indium(III) nitride, +2.25% shear strain between [11-20] and [0001]; PET-OMAD-S (machine-learned potential); lowest zone-center optical phonon frequency (negative if imaginary): 79.28 cm-1
orthorhombic magnesium silicon nitride; DFT-PBEsol; lowest zone-center optical phonon frequency (negative if imaginary): 212.1 cm-1; relative permittivity εr (electronic contribution, averaged over directions): 4.422
ordered Sn0.5Ge0.5Se, two-dimensional crystal, +1% uniaxial strain along a shortest lattice vector; MACE-MPA-0 (machine-learned potential); lowest zone-center optical phonon frequency (negative if imaginary): 54.98 cm-1
BaSr2Hf3O9 (P-3m1, trigonal); DFT-PBE; lowest zone-center optical phonon frequency (negative if imaginary): -111.8 cm-1
fluorite cadmium(II) fluoride, on the lattice of CaF2; DFT-PBE; lowest zone-center optical phonon frequency (negative if imaginary): 182.8 cm-1; relative permittivity εr (electronic contribution, averaged over directions): 2.864; zero-frequency electronic refractive index (directional average): 1.692; birefringence (ne − no): 0.000 [measured: unstrained CdF2 (Fm-3m): refractive index = 1.56 (at 589 nm, 298 K); unstrained CdF2 (fluorite, Fm-3m): electronic permittivity = 2.4]
HfSSe (P2/m, monoclinic), +1.5% biaxial strain in the (100) plane; PBE+D3(BJ); lowest zone-center optical phonon frequency (negative if imaginary): 56.49 cm-1
willemite-II trisilicon tetranitride, +1% uniaxial strain along [111]; DFT-PBEsol; lowest zone-center optical phonon frequency (negative if imaginary): 272.0 cm-1
BST 50/50 (P4/mmm, tetragonal), +1.5% uniaxial strain along [001]; DFT-PBE; lowest zone-center optical phonon frequency (negative if imaginary): -241.0 cm-1; relative permittivity εr (electronic contribution, averaged over directions): 6.559; zero-frequency electronic refractive index (directional average): 2.561 [measured: Ba0.5Sr0.5TiO3 (alloy, Pm-3m): electronic permittivity = 5.72 (298 K, square of refractive index, film deposited at 40% OMR, refractive index squared), refractive index = 1.97 (film, at 800 nm)]
ordered NiS0.5Se0.5 (P-6m2, hexagonal), at 1.5 GPa; PET-MAD-S 1.6 (machine-learned potential); lowest zone-center optical phonon frequency (negative if imaginary): 101.8 cm-1
ordered Sn0.5Si0.5O2 (F-43m, cubic); DFT-PBEsol; lowest zone-center optical phonon frequency (negative if imaginary): -122.2 cm-1
MgSiNSb (P3m1, trigonal), +1% uniaxial strain along [0001]; SevenNet-0+D3(BJ) (machine-learned potential) (remark: doubtful: it relaxed to a cell whose proportions differ from the given one's by over 8%); lowest zone-center optical phonon frequency (negative if imaginary): 94.78 cm-1
lithium bismuthate (R-3, rhombohedral); DFT-PBEsol; lowest zone-center optical phonon frequency (negative if imaginary): 88.39 cm-1; relative permittivity εr (electronic contribution, averaged over directions): 5.079; zero-frequency electronic refractive index (directional average): 2.254